Calculated properties

1. CaSe2O5 (No. 61), O monovacancy, Wyckoff position 8c at (0.24, 0.13, 0.77): DD-RSH-CAM (+/2+) CTL above the VBM 2.48 eV, (+/2+) CTL below the CBM 4.11 eV, (0/+) CTL above the VBM 2.59 eV, (0/+) CTL below the CBM 4.00 eV